When SiGe (001) covered by Nb5Te4 is calculated with DFT (r2SCAN), the γ_int is 0.69 J/m2. We ran r²SCAN+rVV10 on orthorhombic BaTiO3 (100) on top of MoSe2 (0001) and found that its ideal work of separation is 0.52 J/m2 and its shortest nearest-neighbor distance across the interface is 2.98 Å.